| Formula | Space group | Theory | Bulk elastic modulus [GPa] |
|---|---|---|---|
| La$_{3}$CSb | Pm$\bar{3}$m, #221 | PBEsol | 69 |
| MgIn$_{2}$Ga | I$\bar{4}$m2, #119 | SevenNet-l3i5 (machine-learned potential) | 39 |
| Ba$_{2}$LaRh | P4/nmm, #129 | PBEsol | 20 |
| Cd4Sn2Se3S5 | Pm | PET-MAD-S 1.6 (machine-learned potential) | 29 |
| SrScAgSSe$_{2}$ | Cmcm, #63 | PBEsol | 59 |
| FeCo9 | P-6m2 | PET-OMat-S (machine-learned potential) | 132 |
| Mg$_{2}$CdHgSe$_{4}$ | I$\bar{4}$, #82 | PET-OMAD-S (machine-learned potential) | 48 |
| Fe$_{4}$NiPt$_{5}$Cu$_{2}$ | I4/mmm, #139 | SevenNet-0 (machine-learned potential) | 188 |
| CuAu$_{3}$Ag$_{2}$Zn$_{8}$ | Pm, #6 | PET-OMat-S (machine-learned potential) | 85 |
| Au$_{4}$Pd$_{3}$ | Immm, #71 | r2SCAN | 168 |
| FePd6Au5 | Cmmm | PBEsol | 190 |
| Al2Ti2GeO9 | C2/m | SevenNet-l3i5 (machine-learned potential) | 119 |